Calculations on HfRh₇As₂ in I4/mmm, #139 with r2SCAN yield a plasma frequency of 3.95 eV, an RMS Fermi velocity of 3.65 ×10⁵ m/s, a ρ·λ of 13.4 ×10⁻¹⁶ Ω m², a minimum unscreened plasma frequency of 2.78 eV, a Drude plasma energy (maximum over directions) of 4.42 eV and a resistivity–mean free path product along the best axis of 10.8 ×10⁻¹⁶ Ω m².
With r2SCAN, we obtain for Fe₂NiIr₅ in I4/mmm, #139 a plasma frequency of 4.04 eV, an RMS Fermi velocity of 3.21 ×10⁵ m/s, a ρ·λ of 11.1 ×10⁻¹⁶ Ω m², a minimum unscreened plasma frequency of 2.88 eV, a Drude plasma energy (maximum over directions) of 4.51 eV and a resistivity–mean free path product along the best axis of 9.14 ×10⁻¹⁶ Ω m².
With r2SCAN, we obtain for Sr₂Au₄Zn₃Al in P4̄m2, #115 a plasma frequency of 4.63 eV, an RMS Fermi velocity of 6.69 ×10⁵ m/s, a ρ·λ of 16.2 ×10⁻¹⁶ Ω m², a minimum unscreened plasma frequency of 3.56 eV, a Drude plasma energy (maximum over directions) of 5.09 eV and a resistivity–mean free path product along the best axis of 13.1 ×10⁻¹⁶ Ω m².
With r2SCAN+rVV10, we obtain for Th₄Sb₂AsP in P2/m, #10 a plasma frequency of 2.61 eV, an RMS Fermi velocity of 4.28 ×10⁵ m/s, a ρ·λ of 32.7 ×10⁻¹⁶ Ω m², a minimum unscreened plasma frequency of 1.70 eV, a Drude plasma energy (maximum over directions) of 2.99 eV and a resistivity–mean free path product along the best axis of 25.8 ×10⁻¹⁶ Ω m².
Calculations on Ni₃Al₁₅Ge₄ in Im3̄m, #229 with r2SCAN yield a plasma frequency of 2.33 eV, an RMS Fermi velocity of 4.20 ×10⁵ m/s and a ρ·λ of 42.0 ×10⁻¹⁶ Ω m².
Calculations on V6GaAl in Pm-3 with r2SCAN yield a plasma frequency of 2.50 eV, an RMS Fermi velocity of 1.92 ×10⁵ m/s and a ρ·λ of 16.7 ×10⁻¹⁶ Ω m².
Calculations on Sr₂Ir₄ZnSn₃ in P4̄m2, #115 with r2SCAN yield a plasma frequency of 3.51 eV, an RMS Fermi velocity of 5.23 ×10⁵ m/s, a ρ·λ of 21.2 ×10⁻¹⁶ Ω m², a minimum unscreened plasma frequency of 2.95 eV, a Drude plasma energy (maximum over directions) of 3.76 eV and a resistivity–mean free path product along the best axis of 18.4 ×10⁻¹⁶ Ω m².
With r2SCAN, we obtain for MoPd₆Ag in P4/mmm, #123 a plasma frequency of 3.17 eV, an RMS Fermi velocity of 3.25 ×10⁵ m/s, a ρ·λ of 19.6 ×10⁻¹⁶ Ω m², a minimum unscreened plasma frequency of 1.75 eV, a Drude plasma energy (maximum over directions) of 3.68 eV and a resistivity–mean free path product along the best axis of 15.3 ×10⁻¹⁶ Ω m².